Within HSE06 on r2SCAN geometries, a Ga atom (bonded to 4 O; 3.99 Å from the defect) at an O vacancy (charge 0; the missing O was bonded to 1 Ga and 2 Zn; nearest metals Zn at 1.5 Å, Ga at 1.7 Å, Zn at 1.9 Å, Zn at 3.2 Å and Zn at 3.5 Å) in a-InGaZnO$_{4}$ obtained at a quenching rate of 3 K ps⁻¹ (remark: such values missed their lab check; a learned potential made the glass; the sign means little, as η is near 1) is found to have a ⁷¹Ga quadrupole coupling C_Q (eQV_zz/h) of 17.9 MHz.